{"formula": "film of VSb2 on SiGe(110)", "xc": "r²SCAN", "interface energy E_int [J/m2]": 0.92}
{"formula": "film of Cr3Si on CdSe(000-1)", "xc": "r²SCAN", "interface energy E_int [J/m2]": 1.67}
{"formula": "film of V2C on β-Ga2O3(001)", "xc": "r²SCAN", "interface energy E_int [J/m2]": -0.06}
{"formula": "film of ZrVSi on SiGe(110)", "xc": "r²SCAN", "interface energy E_int [J/m2]": 0.89}
{"formula": "CoZn13 on Si(110)", "xc": "r²SCAN", "interface energy E_int [J/m2]": 0.88}
{"formula": "TaAl3 on Si(110)", "xc": "r²SCAN", "interface energy E_int [J/m2]": 1.24}
{"formula": "film of Hf3Si2 on Si(001), with Se segregation", "xc": "r²SCAN", "interface energy E_int [J/m2]": 0.99}
{"formula": "film of K on AlGaAs2(110)", "xc": "r²SCAN", "interface energy E_int [J/m2]": -0.06}
{"formula": "film of CoSi2 on Si(110)", "xc": "r²SCAN", "interface energy E_int [J/m2]": 1.08}
{"formula": "film of PtTe2 on β-Ga2O3(100)", "xc": "r²SCAN", "interface energy E_int [J/m2]": 1.13}
{"formula": "Au on GaN(0001)", "xc": "r²SCAN", "interface energy E_int [J/m2]": 1.05}
{"formula": "film of NbNi3 on Ge(001)", "xc": "r²SCAN", "interface energy E_int [J/m2]": 0.89}